First-principles data

[MACE-MPA-0 (machine-learned potential)] ordered AlP0.5As0.5 (space group P3m1, no. 156), Sn dopant on an As site, 1 in 9: ΔE_sub = 1.9 eV
[PBE] barium selenide BaSe2 (space group C2/c, no. 15), (010)-oriented surface, 7.2 Å film: EA = 2.7 eV
[r2SCAN] Ga3InP2As2 (space group Pm, no. 6): mean atomic volume = 23 Å^3/atom
[PBEsol] Si2TeS3 (space group C2): mean atomic volume = 25 Å^3/atom
[PBE] Ag-Pt compound AgPt (space group P4/mmm, no. 123): mean atomic volume = 17 Å^3/atom
[PBE+rVV10L] MoTaS2Se2 (space group P-6m2, no. 187), neutral Se-on-S antisite defect, 24-atom cell (remark: doubtful): N(E) within ~0.4 eV of E_F = 0.382 states/eV per atom
[PBEsol] VCrBr5Cl, sheet: formation energy = -1.0 eV atom⁻¹
[PBEsol] titanium chromium silicide Ti2CrSi6 (space group C222, no. 21), (001)-oriented surface, 19.3 Å film (remark: doubtful): N(E) within ~0.2 eV of E_F = 0.574 states/eV per atom
[SevenNet-0 (machine-learned potential)] V2Nb2Ta2ZrHfC8 (space group R3m, no. 160): mean atomic volume = 11 Å^3/atom
[PBE+D3(BJ)] 3R-NbS2 (space group R3m, no. 160), free-standing 2D crystal, 1 layer: mean nearest-neighbor separation = 2.471 angstrom, separation of the outermost nuclei along the surface normal = 3.132 angstrom, lattice parameter a = 3.310 angstrom
[r2SCAN] Si2GeN4 (space group P21/m, no. 11), O dopant on a N site (site 2 of 4), 1 in 16 (remark: doubtful: it includes the strain energy of another functional's geometry): ΔE_sub = 0.0 eV
[PBEsol] iridium platinum silicide IrPtSi2 (space group P21/m, no. 11), (010)-oriented surface, 7.1 Å film: mean nearest-neighbor separation = 2.345 angstrom, slab thickness between the outermost nuclei = 5.344 angstrom, shortest interatomic distance = 2.304 angstrom